reactant adduct in the vapor-phase ligand-exchange step SiBr(CH3)3 + Al(CH3)3 → Si(CH3)4 + Al(CH3)2Br, singlet spin state by ωB97X-D3(BJ) => Al-Br distance (bond that the reaction forms) 2.70 Å, Al-Br Mayer bond order (bond that the reaction forms) 0.30